First-principles data

a freestanding Hf₀.₅Zr₀.₅O₂ membrane with (011) faces and 8 cation layers, derived from the polar oIII polymorph (Pca2_1) (polar axis c, Hf and Zr in alternate planes, with 1 × (O added as a peroxide) on each face per 37 Å² cell, faces named by its polarization as cut) was studied in HSE06 on r²SCAN+rVV10 geometries (remark: not checked against measurements; the film left that phase as it relaxed, and what it became depends on the search), where its surface excess energy per unit area relative to the parent crystal and gaseous O₂ at 0 K, averaged over both sides equals 1.338 J m-2, its E_form from bulk monoclinic P21/c and free molecular O₂ at 0 K equals 457.8 meV per cation and its vacuum level difference between the polar faces (positive minus negative) equals 0.01 eV.

a freestanding ZrO₂ membrane with (011) faces and 10 cation layers, derived from the polar oIII polymorph (Pca2_1) (c as the polar axis, unpassivated) was studied in LDA on r²SCAN+rVV10 geometries (remark: not checked against measurements; includes the effect of the field from its faces' net charge; it may have no barrier to the lower form; only metastable), where its surface excess energy per unit area relative to the parent crystal, averaged over both sides equals 2.002 J m-2 and its energy above the bulk monoclinic (P21/c) polymorph equals 512.7 meV per cation.